crystal  case  functional  remark  result
amorphous mixed oxide of indium, gallium and zinc in the atomic proportions 1:3:6  O atom (neighbours Ga at 1.90 Å (which has 4 O), Zn at 1.97 Å (4 O), Zn at 2.02 Å (4 O), Zn at 2.09 Å (4 O); 1.88 Å from the defect) at an O vacancy (charge +2; the missing O was bonded to 1 Ga and 2 Zn; nearest metals Zn at 1.8 Å, Ga at 2.4 Å, Zn at 2.5 Å, Zn at 2.7 Å and Ga at 2.8 Å), broadened by 1 eV, energy scale aligned to the experimental peak of ZnO  r2SCAN with half a core hole  such values missed their lab check; a learned potential made the glass; includes a lasting rearrangement of the glass  E_onset (O K-edge, σ = 0.25 Mb) 532.46 eV; E_centroid (O K-edge XAS, 528–548 eV) 538.75 eV; O K-edge XAS peak position (1st of 3 peaks) 534.2 eV; photon energy of O K-edge absorption peak 2 of 3 536.2 eV; oxygen K-edge NEXAFS peak position (3rd peak out of 3) 539.3 eV
hydroxylated monoclinic HfO2(-111), with 2.3 terminal OH, 2.3 bridging OH and 2.3 H2O per nm²  reaction O-H* + Ti(OiPr)4 → O-Ti(OiPr)3* + iPrOH (first ligand exchange), 1.31 nm² cell  RPBE//r2SCAN+rVV10  r2SCAN+rVV10 missed its lab check on barriers; a higher saddle may lie on the way  energy barrier measured from the adsorbed state 0.26 eV; transition-state energy relative to the separated reactants 1.73 eV; Eb,rev referenced to the adsorbed products 0.29 eV